{"compound": "AuCNb₂", "space_group": "R3m, no. 160", "system": "(11-20) surface plane, 9.4 Å thick film", "method": "r²SCAN", "mean nearest-neighbor separation [angstrom]": 2.266, "separation of the film's two opposite outermost atomic planes [angstrom]": 7.802, "separation of the closest pair of atoms [angstrom]": 2.034}
{"compound": "La4N2SSe2", "space_group": "C2/m", "system": "(010) surface, 4.0 Å film", "method": "r²SCAN", "mean nearest-neighbor separation [angstrom]": 2.413, "separation of the film's two opposite outermost atomic planes [angstrom]": 3.680, "separation of the closest pair of atoms [angstrom]": 2.098}
{"compound": "Sc3P", "space_group": "Pnma", "system": "(010) surface, 4.1 Å film", "method": "r²SCAN", "mean nearest-neighbor separation [angstrom]": 2.620, "separation of the film's two opposite outermost atomic planes [angstrom]": 3.121, "separation of the closest pair of atoms [angstrom]": 2.594}
{"compound": "MgRhRuZr", "space_group": "F-43m, no. 216", "system": "(110) surface plane, 8.9 Å thick film", "method": "r²SCAN", "mean nearest-neighbor separation [angstrom]": 2.656, "separation of the film's two opposite outermost atomic planes [angstrom]": 7.078, "separation of the closest pair of atoms [angstrom]": 2.630}
{"compound": "CsAu2P", "space_group": "Cmcm", "system": "(010) surface, 21.6 Å film", "method": "HSE", "mean nearest-neighbor separation [angstrom]": 2.690, "separation of the film's two opposite outermost atomic planes [angstrom]": 18.83, "separation of the closest pair of atoms [angstrom]": 2.353}
{"compound": "ordered Hg₀.₄Zn₀.₆Te", "space_group": "Cm, no. 8", "system": "(010) surface plane, 8.8 Å thick film", "method": "HSE", "mean nearest-neighbor separation [angstrom]": 2.650, "separation of the film's two opposite outermost atomic planes [angstrom]": 7.375, "separation of the closest pair of atoms [angstrom]": 2.602}
{"compound": "In₃Sr₄Zn", "space_group": "P4/mmm, no. 123", "system": "(110) surface plane, 13.9 Å thick film", "method": "r²SCAN", "mean nearest-neighbor separation [angstrom]": 3.391, "separation of the film's two opposite outermost atomic planes [angstrom]": 11.67, "separation of the closest pair of atoms [angstrom]": 3.202}
{"compound": "CrNi5", "space_group": "P4/mmm", "system": "(110) surface, 3.5 Å film", "method": "GGA-PBEsol", "mean nearest-neighbor separation [angstrom]": 2.337, "separation of the film's two opposite outermost atomic planes [angstrom]": 1.640, "separation of the closest pair of atoms [angstrom]": 2.229}
{"compound": "Np", "space_group": "P4/nmm", "system": "(100) surface, 4.6 Å film", "method": "r²SCAN", "mean nearest-neighbor separation [angstrom]": 2.369, "separation of the film's two opposite outermost atomic planes [angstrom]": 2.385, "separation of the closest pair of atoms [angstrom]": 2.369}
{"compound": "Ag2InBS4", "space_group": "I-4", "system": "(100) surface, 13.9 Å film", "method": "HSE", "mean nearest-neighbor separation [angstrom]": 2.134, "separation of the film's two opposite outermost atomic planes [angstrom]": 13.96, "separation of the closest pair of atoms [angstrom]": 1.879}
{"compound": "Co₂NiRh", "space_group": "P3m1, no. 156", "system": "(11-20) surface plane, 6.4 Å thick film", "method": "GGA-PBEsol", "mean nearest-neighbor separation [angstrom]": 2.395, "separation of the film's two opposite outermost atomic planes [angstrom]": 5.199, "separation of the closest pair of atoms [angstrom]": 2.339}
{"compound": "Au₄BaLa", "space_group": "P6/mmm, no. 191", "system": "(11-20) surface plane, 9.5 Å thick film", "method": "r²SCAN", "mean nearest-neighbor separation [angstrom]": 2.957, "separation of the film's two opposite outermost atomic planes [angstrom]": 7.277, "separation of the closest pair of atoms [angstrom]": 2.733}
{"compound": "Al₅HfRh₂", "space_group": "I4/mmm, no. 139", "system": "(100) surface plane, 10.1 Å thick film", "method": "r²SCAN", "mean nearest-neighbor separation [angstrom]": 2.553, "separation of the film's two opposite outermost atomic planes [angstrom]": 8.228, "separation of the closest pair of atoms [angstrom]": 2.436}
{"compound": "AsCdCs", "space_group": "P4/nmm, no. 129", "system": "(100) surface plane, 9.2 Å thick film", "method": "HSE", "mean nearest-neighbor separation [angstrom]": 3.010, "separation of the film's two opposite outermost atomic planes [angstrom]": 7.592, "separation of the closest pair of atoms [angstrom]": 2.638}
{"compound": "MnSn₂Te₄", "space_group": "C2/m, no. 12", "system": "(100) surface plane, 13.5 Å thick film", "method": "GGA-PBEsol", "mean nearest-neighbor separation [angstrom]": 2.801, "separation of the film's two opposite outermost atomic planes [angstrom]": 12.10, "separation of the closest pair of atoms [angstrom]": 2.668}
{"compound": "UCu2P2", "space_group": "P-3m1", "system": "(11-20) surface, 5.8 Å film", "method": "GGA-PBEsol", "mean nearest-neighbor separation [angstrom]": 2.354, "separation of the film's two opposite outermost atomic planes [angstrom]": 3.958, "separation of the closest pair of atoms [angstrom]": 2.240}
{"compound": "Au2Ag", "space_group": "I4/mmm", "system": "(001) surface, 12.3 Å film", "method": "r²SCAN", "mean nearest-neighbor separation [angstrom]": 2.895, "separation of the film's two opposite outermost atomic planes [angstrom]": 10.32, "separation of the closest pair of atoms [angstrom]": 2.890}
{"compound": "IrSn₄", "space_group": "Ccce, no. 68", "system": "(010) surface plane, 23.0 Å thick film", "method": "r²SCAN", "mean nearest-neighbor separation [angstrom]": 2.746, "separation of the film's two opposite outermost atomic planes [angstrom]": 20.44, "separation of the closest pair of atoms [angstrom]": 2.701}
{"compound": "MnVSb2O8", "space_group": "Cmmm", "system": "(010) surface, 9.8 Å film", "method": "r²SCAN", "mean nearest-neighbor separation [angstrom]": 1.956, "separation of the film's two opposite outermost atomic planes [angstrom]": 9.114, "separation of the closest pair of atoms [angstrom]": 1.871}
{"compound": "Zr3Ga5", "space_group": "Cmcm", "system": "(110) surface, 11.0 Å film", "method": "r²SCAN", "mean nearest-neighbor separation [angstrom]": 2.657, "separation of the film's two opposite outermost atomic planes [angstrom]": 10.97, "separation of the closest pair of atoms [angstrom]": 2.534}
{"compound": "AgCa₂", "space_group": "I4/mmm, no. 139", "system": "(100) surface plane, 3.7 Å thick film", "method": "r²SCAN", "mean nearest-neighbor separation [angstrom]": 3.016, "separation of the film's two opposite outermost atomic planes [angstrom]": 1.758, "separation of the closest pair of atoms [angstrom]": 3.016}
{"compound": "AgY₄Zn", "space_group": "P4/mmm, no. 123", "system": "(110) surface plane, 12.5 Å thick film", "method": "r²SCAN", "mean nearest-neighbor separation [angstrom]": 3.026, "separation of the film's two opposite outermost atomic planes [angstrom]": 9.945, "separation of the closest pair of atoms [angstrom]": 3.006}
{"compound": "C₄Ta₃Ti", "space_group": "I4/mmm, no. 139", "system": "(100) surface plane, 8.8 Å thick film", "method": "r²SCAN", "mean nearest-neighbor separation [angstrom]": 2.126, "separation of the film's two opposite outermost atomic planes [angstrom]": 6.762, "separation of the closest pair of atoms [angstrom]": 2.037}
{"compound": "KNa₂P", "space_group": "Pmmn, no. 59", "system": "(100) surface plane, 19.6 Å thick film", "method": "HSE", "mean nearest-neighbor separation [angstrom]": 2.994, "separation of the film's two opposite outermost atomic planes [angstrom]": 17.49, "separation of the closest pair of atoms [angstrom]": 2.747}
{"compound": "CuHfPd₂", "system": "(100)-oriented slab, t_film ≈ 8 Å, surface ∥ parent {110}_tet, Li replacing the outermost Cu", "method": "GGA-PBEsol", "mean nearest-neighbor separation [angstrom]": 2.731, "vertical distance between the top and bottom atoms [angstrom]": 7.243, "distance from a substituent to the closest unsubstituted atom of the slab [angstrom]": 2.921}
{"compound": "CrNbP", "space_group": "P-62m, no. 189", "system": "(10-10) surface plane, 5.5 Å thick film", "method": "GGA-PBEsol", "mean nearest-neighbor separation [angstrom]": 2.411, "separation of the film's two opposite outermost atomic planes [angstrom]": 4.158, "separation of the closest pair of atoms [angstrom]": 2.296}
{"compound": "AlB₂N₃", "space_group": "P6₃/mcm, no. 193", "system": "atomically thin sheet, 5 layers thick", "method": "r²SCAN+rVV10", "mean nearest-neighbor separation [angstrom]": 1.513, "vertical distance between the top and bottom atoms [angstrom]": 14.10, "mean interlayer spacing ⟨d⟩ [angstrom]": 3.516}
{"compound": "AsGa₃InN₃", "space_group": "Cm, no. 8", "system": "(010) surface plane, 3.5 Å thick film", "method": "r²SCAN", "mean nearest-neighbor separation [angstrom]": 1.932, "separation of the film's two opposite outermost atomic planes [angstrom]": 4.028, "separation of the closest pair of atoms [angstrom]": 1.824}
{"compound": "GaLa₂Ni₂", "space_group": "C2/c, no. 15", "system": "(010) surface plane, 11.0 Å thick film", "method": "r²SCAN", "mean nearest-neighbor separation [angstrom]": 2.607, "separation of the film's two opposite outermost atomic planes [angstrom]": 9.840, "separation of the closest pair of atoms [angstrom]": 2.333}
{"compound": "CuIn₂NiPd", "space_group": "P3m1, no. 156", "system": "(11-20) surface plane, 8.6 Å thick film", "method": "r²SCAN", "mean nearest-neighbor separation [angstrom]": 2.544, "separation of the film's two opposite outermost atomic planes [angstrom]": 6.944, "separation of the closest pair of atoms [angstrom]": 2.491}
{"compound": "AgIn₃La₂", "space_group": "P3m1, no. 156", "system": "(11-20) surface plane, 9.8 Å thick film", "method": "r²SCAN", "mean nearest-neighbor separation [angstrom]": 3.009, "separation of the film's two opposite outermost atomic planes [angstrom]": 7.811, "separation of the closest pair of atoms [angstrom]": 2.832}
{"compound": "BaCaZn", "space_group": "I4mm, no. 107", "system": "(100) surface plane, 13.5 Å thick film", "method": "r²SCAN", "mean nearest-neighbor separation [angstrom]": 3.212, "separation of the film's two opposite outermost atomic planes [angstrom]": 11.84, "separation of the closest pair of atoms [angstrom]": 2.993}